DFT results

compound, symmetry, method, result
spinel CdIn2O4, "Fd-3m, No. 227", DFT (r2SCAN), shortest In–O distance 2.19 Å; shortest Cd–O distance 2.20 Å
Ag2Ga2SSe3, "C2, No. 5", DFT (r2SCAN), shortest Ga–S distance 2.31 Å; shortest Ga–Se distance 2.41 Å; shortest Ag–S distance 2.52 Å
F2O6S2Sn, "P21/c, No. 14", r2SCAN+rVV10, shortest S–O distance 1.43 Å; shortest S–F distance 1.57 Å; shortest Sn–O distance 2.31 Å
PdTa, "P4/nmm, No. 129", DFT (r2SCAN), shortest Ta–Pd distance 2.69 Å
AgAlSe4Sn, "I-4, No. 82", r2SCAN+rVV10, shortest Al–Se distance 2.40 Å; shortest Sn–Se distance 2.55 Å; shortest Ag–Se distance 2.64 Å
Bi3SeI7, P3m1, r2SCAN+rVV10, shortest Bi–Se distance 2.84 Å; shortest Bi–I distance 3.09 Å
Cu2F5, C2/c, DFT (r2SCAN), shortest Cu–F distance 1.86 Å
CaSb2F8, C2/m, r2SCAN+rVV10, shortest Sb–F distance 1.97 Å; shortest Ca–F distance 2.24 Å
NNbO2Sr, "Ima2, No. 46", DFT (r2SCAN), shortest Nb–N distance 1.84 Å; shortest Nb–O distance 1.95 Å; shortest Sr–O distance 2.57 Å
β-OsP4, P-1, DFT (r2SCAN), NN P–P separation 2.16 Å; shortest Os–P distance 2.33 Å
AgBS2, "I-42d, No. 122", DFT (r2SCAN), shortest B–S distance 1.95 Å; shortest Ag–S distance 2.55 Å
AlCa2O6Sb, "P21/c, No. 14", DFT (r2SCAN), shortest Al–O distance 1.92 Å; shortest Sb–O distance 1.98 Å; shortest Ca–O distance 2.34 Å